First-principles data

[ωB97M-V//r2SCAN+rVV10] hexafluorobutadiene adsorbed on hydroxylated monoclinic HfO2(-111), with 2.3 terminal OH and 2.3 bridging OH per nm², intact molecule, surface coverage 0.76 nm^-2 (remark: not checked against measurements; a bond of the surface opens): binding energy to the surface (negative if bound) = -1.22 eV
[HSE06-D3//r2SCAN+rVV10] WCl₅ adsorbed on H-terminated 4H-SiC(0001), with one H on each top Si atom, intact molecule, surface coverage 1.02 nm^-2 (remark: not checked against measurements): binding energy to the surface (negative if bound) = -0.57 eV
[r2SCAN+rVV10] aniline adsorbed on bare TiN(100), coverage 0.86 per nm², intact (remark: this method missed its lab check): binding energy to the surface (negative if bound) = -1.35 eV
[optB88-vdW//rev-vdW-DF2] CH₄ on (010)-oriented NiSi with a mixed Ni/Si terminating layer (crystal axes chosen so that b < a < c) (remark: the same calculation in rev-vdW-DF2 missed its lab check): ΔE_ads (negative for stable adsorption) = -0.16 eV
[optB88-vdW//rev-vdW-DF2] O₃ on the (111) surface of rhodium precovered with 9.9 oxygen atoms per nm², periodic surface cell of 1.01 square nanometres (remark: the same calculation in rev-vdW-DF2 missed its lab check on clean surfaces; the layer rearranges into a higher form than its reference, and a lower one may exist; it may split as it lands; the search may have missed a lower arrangement of the layer): ΔE_ads (negative for stable adsorption) = -1.28 eV
[HSE06-D3//r2SCAN+rVV10] SiMe2Cl2 adsorbed on hydroxylated anatase TiO2(001), with 4.7 terminal OH per nm², coverage 0.78 per nm², intact (remark: not checked against measurements; the real surface's reconstruction is left out): binding energy to the surface (negative if bound) = -0.91 eV
[RPBE-D3//r2SCAN+rVV10] NO adsorbed on bare InP(110), coverage 0.68 per nm², intact (remark: the same calculation in r2SCAN+rVV10 missed its lab check; a bond of the surface opens): binding energy to the surface (negative if bound) = -0.05 eV
[r2SCAN+rVV10] atomic F adsorbed on bare Mo(110), coverage 0.89 per nm² (remark: this method missed its lab check): binding energy to the surface (negative if bound) = -5.15 eV, adsorption energy referenced to half a gas-phase F₂ molecule = -4.29 eV